* surface reaction HI_ad → H_ad + I_ad on Ru(0001) in the presence of 11.8 preadsorbed O per nm², 1.02 nm² cell: harmonic transition-state theory on RPBE//rev-vdW-DF2 (remark: the saddle is mainly another motion than the bond's breaking; the reactant is unbound in this method, so this means little) log10 kf(200 °C) in s⁻¹ 11.1, log10 kf(300 °C) in s⁻¹ 11.5, log10 kf(400 °C) in s⁻¹ 11.7
* *MoCl₅ → *MoCl₄ + *Cl on Mo(110) predosed with aluminum to 14.3 atoms nm⁻², 1.12 nm² cell: harmonic transition-state theory on RPBE//rev-vdW-DF2 (remark: it may split as it lands; may be too fast, as any rise to the separated fragments isn't counted) log10 kf(200 °C) in s⁻¹ 12.8, log10 kf(300 °C) in s⁻¹ 12.8, log10 kf(400 °C) in s⁻¹ 12.8